DFT results

Calculations on tetragonal Y2CuAl7 (P4mm, #99) with DFT-HSE06 yield a density of states within about 0.4 eV of the Fermi level of 0.318 states/eV per atom.
With DFT-PBEsol, we obtain for a film with its surfaces parallel to the (110) planes of ZrTaRu (t ≈ 11 Å, outermost Ru atoms replaced with Co) a mean distance to the nearest neighbour of 2.596 Å, a height between the outermost atoms of 9.206 Å and a distance from a replaced site to the nearest atom of the rest of the film of 2.426 Å.